Task: estimate the dielectric-dependent r2SCAN hybrid on r2SCAN geometries result for Sb_Si at a Lomer edge dislocation in cubic silicon (Fd-3m) (Burgers vector 1/2⟨110⟩, line along ⟨110⟩, glide plane (001), core structure: 5/7 ring, one defect per 15.4 Å of line) (remark: the same calculation in r2SCAN missed its lab check; the crystal between the cell's cores is strongly sheared).
Answer: binding energy to the dislocation (positive if they attract, charge +1) 0.59 eV

Task: estimate the RPBE on rescaled r2SCAN geometries result for a suspended (101)-oriented film, 1.12 nm in thickness, of tetragonal copper dialuminide (I4/mcm) (18 atomic layers, both faces Al-terminated and cut 0.34 Å above the next Cu layer, 300 K, current along [1-1-1]) (remark: not checked against measurements; partly reconstructed from the ideal cut).
Answer: ballistic conductance per width (Fermi level shifted by -0.2 eV) 8.72 G₀/nm, ballistic conductance per width (Fermi level shifted by -0.1 eV) 8.22 G₀/nm, ballistic conductance per width (Fermi level shifted by +0.1 eV) 8.64 G₀/nm and ballistic conductance per width (Fermi level shifted by +0.2 eV) 8.89 G₀/nm